PBEsol with ACBN0's U's run on Cr4Cu3LaO12 [Im-3, cubic] finished: ⟨U_p⟩ (ACBN0, most electronegative anion) = 5.8 eV